DFT results

trigonal dimagnesium titanate (P3̄m1), +1.5% [11̄00]/[0001] shear strain
functional: DFT (PBEsol)
energy relative to the unstrained cell: 0.313 meV/atom
shear stress: 0.596 GPa

triclinic CuSc₃O₆ (P1̄), biaxially strained by +3% in the (010) plane, cell otherwise fixed
functional: MACE-MPA-0 (machine-learned potential)
energy relative to the unstrained cell: 21.76 meV/atom
mean in-plane stress, positive in tension: 9.697 GPa

rhombohedral AuCa₂O₂Br (R3̄m), (0001) in-plane biaxial strain of -3%
functional: r2SCAN meta-GGA
energy relative to the unstrained cell: 15.01 meV/atom
mean in-plane stress, positive in tension: -4.182 GPa

orthorhombic InSbSe₃ (Cmc2₁), uniaxial strain ∥ [100]: -3%
functional: MACE-MPA-0+D3(BJ) (machine-learned potential)
energy relative to the unstrained cell: 4.392 meV/atom
uniaxial stress, positive in tension: -1.834 GPa

trigonal BiCaAsO₆ (P312), biaxially strained by +1% in the (112̄0) plane, cell otherwise fixed
functional: DFT (PBEsol)
energy relative to the unstrained cell: 1.769 meV/atom
mean in-plane stress, positive in tension: 2.110 GPa

PdTe2 (P-3m1), -2% uniaxial strain along [11-20]
functional: SevenNet-l3i5 (machine-learned potential)
energy relative to the unstrained cell: 1.326 meV/atom
uniaxial stress, positive in tension: -0.821 GPa

alpha-PbO2-type germanium(IV) oxide (Pbcn), +1.8% [001]/[010] shear strain
functional: r2SCAN meta-GGA
energy relative to the unstrained cell: 1.287 meV/atom
shear stress: 2.510 GPa

B2 MgAu (Pm3̄m), (001) in-plane biaxial strain of +1.5%
functional: HSE12+SOC
remark: doubtful: the k-mesh, or the interpolation on it, may be too coarse
energy relative to the unstrained cell: 2.571 meV/atom
mean in-plane stress, positive in tension: 1.902 GPa

CsK3AuCl3 (Pm-3m), +3% biaxial strain in the (111) plane
functional: DFT-LDA
energy relative to the unstrained cell: 3.189 meV/atom
mean in-plane stress, positive in tension: 0.531 GPa

tetragonal B₂NP (P4̄m2), biaxially strained by +2.4% in the (110) plane, cell otherwise fixed
functional: GFN1-xTB (tight binding)
energy relative to the unstrained cell: 17.50 meV/atom
mean in-plane stress, positive in tension: 12.66 GPa

4H-metallic silver, (0001) in-plane biaxial strain of -1%
functional: DFT-LDA
remark: doubtful
energy relative to the unstrained cell: 2.000 meV/atom

FeSi2 (P4/mmm), -2.4% biaxial strain in the (001) plane
functional: PET-OMat-S (machine-learned potential)
energy relative to the unstrained cell: 18.01 meV/atom
mean in-plane stress, positive in tension: -10.11 GPa

zinc-blende BP (F-43m), -1% biaxial strain in the (110) plane
functional: BLYP
energy relative to the unstrained cell: 3.144 meV/atom
mean in-plane stress, positive in tension: -4.144 GPa

Ruddlesden-Popper Ba2ZrO4 (I4/mmm), +2% uniaxial strain along [100]
functional: vdW-DF
energy relative to the unstrained cell: 3.578 meV/atom
uniaxial stress, positive in tension: 3.120 GPa

tetragonal CaRb₂Cl₂I₂ (I4/mmm), (001) in-plane biaxial strain of +1%
functional: PET-MAD-S 1.6 (machine-learned potential)
energy relative to the unstrained cell: 1.135 meV/atom
mean in-plane stress, positive in tension: 0.460 GPa

cubic Cu₂LaMg (Fm3̄m), (111) in-plane biaxial strain of +2.4%
functional: r2SCAN+SOC
remark: doubtful
energy relative to the unstrained cell: 2.121 meV/atom

orthorhombic AgAu₅ (Cmmm), uniaxial strain ∥ [010]: -1%
functional: PET-OMAD-S (machine-learned potential)
energy relative to the unstrained cell: 0.237 meV/atom
uniaxial stress, positive in tension: -0.449 GPa

rhombohedral Pb₅S₂Se₂Te (R3m), uniaxial strain ∥ [0001]: -1%
functional: r2SCAN+rVV10
energy relative to the unstrained cell: 0.429 meV/atom
uniaxial stress, positive in tension: -0.470 GPa

orthorhombic CdCs₂S₂ (Ibam), (010) in-plane biaxial strain of +1.6%
functional: r2SCAN meta-GGA
energy relative to the unstrained cell: 2.248 meV/atom
mean in-plane stress, positive in tension: 0.623 GPa

LiCuGa2Se2S2 (C2), -1.2% biaxial strain in the (010) plane
functional: PET-OMat-S+D3(BJ) (machine-learned potential)
energy relative to the unstrained cell: 1.370 meV/atom
mean in-plane stress, positive in tension: -0.881 GPa

monoclinic Au₂LiNaF₈ (C2/m), (001) in-plane biaxial strain of +1.2%
functional: SevenNet-0 (machine-learned potential)
energy relative to the unstrained cell: 0.920 meV/atom
mean in-plane stress, positive in tension: 0.792 GPa

rhombohedral cadmium hafnate (R3̄), (101̄0) in-plane biaxial strain of +2.4%
functional: PET-OMAD-S (machine-learned potential)
energy relative to the unstrained cell: 8.489 meV/atom
mean in-plane stress, positive in tension: 4.300 GPa

SnSi3 (Cm), +3% biaxial strain in the (001) plane
functional: GFN1-xTB (tight binding)
energy relative to the unstrained cell: 16.16 meV/atom
mean in-plane stress, positive in tension: 3.495 GPa

hexagonal yttrium disilicide (P6/mmm), uniaxial strain ∥ [11̄00]: +3.6%
functional: DFT (PBEsol)
remark: doubtful
energy relative to the unstrained cell: -6.353 meV/atom